First-principles data

The band of the C-C stretch of CH3 bonded to C (mixed with the rock of CH3 bonded to C; N-C stretch of CH3 bonded to N; the higher in wavenumber of 2 such; one mode per cell) at the reacting site after the step (O)2Hf(NEtMe)2* + H2O → (O)2Hf(NEtMe)(OH)* + HNEtMe (earlier: Hf(NEtMe)4 binds at O-H and loses NEtMe as HNEtMe, then the grafted group loses NEtMe as HNEtMe to another O-H) on a-SiO2 surface at a coverage of 4.1 OH/nm² (1.5 nm² cell) was studied in rev-vdW-DF2 (remark: such values missed their lab check in r2SCAN+rVV10; one small patch, and a learned potential made the glass; the product may have lower forms), where its harmonic normal-mode frequency equals 1047 1/cm.